First-principles data

compound & case & functional & remark & ν̃_harm [1/cm] \\
\hline
amorphous SiO2 with 4.1 OH per nm² & loss peak (mostly the antisymmetric C-H stretch of CH3 bonded to N) in the infrared difference spectrum (after less before, reacting groups only, field normal to the surface, 20 cm-1 line width) of the step O-H* + (O)2Hf(C5H5)(NMe2)* → (O)3Hf(C5H5)* + HNMe2 (earlier: HfCp(NMe2)3 binds at O-H and loses NMe2 as HNMe2, then the grafted group loses NMe2 as HNMe2 to another O-H), 1.5 nm² cell & r²SCAN+rVV10 & such values missed their lab check in r2SCAN+rVV10; one small patch, and a learned potential made the glass; the product may have lower forms & 3008 \\